Formula; Symmetry; Functional; Result
hexagonal intermetallic UPtAl; P-62m, #189; r2SCAN; energy of formation -0.88 eV per atom
NaCuMnTe2; R3m; r2SCAN; volume 25.7 Å³ per atom
trigonal lithium gadolinium platinum telluride (Li₃Gd₅Pt₃Te₉); P31m, #157; r²SCAN+rVV10; volume 28.1 Å³ per atom
orthorhombic yttrium cadmium telluride (Y₂CdTe₄); Imma, #74; r²SCAN+rVV10; volume 32.6 Å³ per atom
hexagonal lanthanum lutetium chloride (La₂LuCl₉); P6₃/m, #176; HSE06; "theoretical least direct gap 5.67 eV; density 4.14 g/cm³; energy above competing phases 52 meV/atom"
rhombohedral Lu₆TeO₁₂; R-3, #148; r2SCAN; net moment 0.00 μB per atom
rhombohedral lithium manganese aluminum oxide (LiMn₂AlO₆); R3, #146; r²SCAN+U; theoretical band gap 2.55 eV
tetragonal intermetallic HoMg₂Au₄; I4/mmm, #139; vdW-DF3-opt2; volume 19.1 Å³ per atom
tetragonal intermetallic Mn₃Pd₄Sn; I4/mmm, #139; r2SCAN; net moment 0.00 μB per atom
tetragonal lithium gallium arsenide (Li₃GaAs₂); I-42d, #122; r2SCAN; volume 17.9 Å³ per atom
Zn5Te4S; I-4m2; PBEsol; energy of formation -0.45 eV per atom
hexagonal cesium iron oxide (CsFe₂O₄); P6₃22, #182; r2SCAN; theoretical band gap 0.27 eV